Zn₄FeSc (F-43m) was studied in PBEsol+DMFT, where its largest lasting moment of a d shell in the paramagnet equals 1.208 μB and its largest instantaneous moment of a d shell equals 2.036 μB.

The (0001) surface of hexagonal TbH3O3 (P63/m) (3.5 Å film) was studied in PBEsol, where its distance between the film's outermost nuclei equals 4.037 Å and its shortest distance between two atoms equals 0.967 Å.

Within r2SCAN, the (0001) surface of AuPd₃Sb₈ (R-3) (3.8 Å film) is found to have a density of states within about 0.2 eV of the Fermi level of 0.378 states/eV per atom.

Within WC, the (010) surface of Cu₂Ba₃O₅ (Immm) (4.0 Å film) (remark: doubtful: it includes the strain energy of another functional's geometry) is found to have a surface energy of 0.9 J/m².

Within HSE06, the (11-20) surface of Hf2PbC (P63/mmc) (5.0 Å film) (remark: doubtful: it includes the strain energy of another functional's geometry) is found to have a surface energy of 2.0 J/m².

BaLi₂As₂ (I4/mmm) was studied in HISS, where its computed widest gap near the Fermi level equals 0.798 eV and its computed gap between filled and empty levels equals 0.798 eV.

Within HSE06, the (11-20) surface of Ni₃La₂Ge (P-6m2) (6.1 Å film) (remark: doubtful: it includes the strain energy of another functional's geometry) is found to have a surface energy of 1.3 J/m².

Within r2SCAN, Hg substituting for Al (site 2 of 6) in AgCu3Al6 (P3m1) (1 in 18) is found to have a density of states within about 0.4 eV of the Fermi level of 0.263 states/eV per atom.

Within PBEsol+SOC, a neutral Sn vacancy (site 2 of 3) in SnGe (P21) (24-atom cell, Sn-rich) (remark: doubtful: it includes the strain energy of another functional's geometry) is found to have a formation energy of 1.7 eV.

Within rMS-RPBEl, Sc₃As₂Se (Immm) is found to have a computed band gap of 0.0 eV.

Within SevenNet-0+D3(BJ) (machine-learned potential), Cd substituting for Al in a sheet of MgAl2Se4 (1 in 8) is found to have a substitution energy of 1.2 eV.

Within HSE06, the (10-10) surface of Cs2LiCrBr6 (P-3m1) (12.9 Å film) is found to have a largest spin moment on one atom of 2.964 μB.

A freestanding sheet of Sn₃TiS₇Se (Pm) (2 layers) was studied in LDA, where its ionization energy equals 6.3 eV.

Within vdW-DF-cx, Ge₁₃Si (R3) is found to have a computed gap between filled and empty levels of 0.165 eV.

The point defect Te_Sb (site 4 of 6) in AlIn₅Sb₆ (P3m1) (1 in 18) was studied in r2SCAN, where its lattice constant a equals 4.627 Å, its lattice constant c equals 22.40 Å, its mean distance from the doped site to its 4 nearest neighbours equals 2.901 Å and its change in volume per atom equals 1.279 %.

Within r2SCAN+D3(BJ), LuYCl₂Br₄ (C2) is found to have a density of 4.141 g/cm³, a mean distance to the nearest neighbour of 2.674 Å, a lattice constant a of 7.023 Å, a lattice constant b of 11.81 Å, a lattice constant c of 6.722 Å and a β of the conventional cell of 109.7 °.

Within r2SCAN, the (100) surface of Ni₂RhFe (I4/mmm) (8.9 Å film) is found to have a work function of 4.6 eV.

Within r2SCAN, the (11-20) surface of Nb₂TiN₃ (P-6m2) (5.8 Å film) is found to have a mean distance to the nearest neighbour of 2.060 Å, a distance between the film's outermost nuclei of 4.230 Å and a shortest distance between two atoms of 1.951 Å.

Within HSE06, the (001) surface of AuInTe2 (I-42m) (6.9 Å film) is found to have a surface energy of 0.0 J/m².

Fe₄RuTi₅ (P4/mmm) was studied in r2SCAN+rVV10, where its density of states within about 0.4 eV of the Fermi level equals 0.304 states/eV per atom.

The (001) surface of GaRh₅Y₆ (Immm) (7.2 Å film) was studied in N12 (remark: doubtful: it includes the strain energy of another functional's geometry), where its surface energy equals 1.4 J/m².

The (110) surface of Ga₂Ni₅Pt₂ (C2/m) (13.5 Å film) was studied in PBEsol, where its computed band gap equals 0.0 eV.

Sr2SnO4 (P42/ncm) was studied in r2SCAN, where its formation energy equals -2.6 eV per atom.

The (001) surface of Co₃Hf₂Si₄ (P2₁/c) (9.6 Å film) was studied in r2SCAN, where its work function equals 4.5 eV.